InAl3SbAs3 (space group P1, no. 1) by LDA (remark: doubtful: it includes the strain energy of another functional's geometry) → ΔH_mix relative to InAl3Sb4 (Cm) and InAl3As4 (Cm) 19.79 meV per atom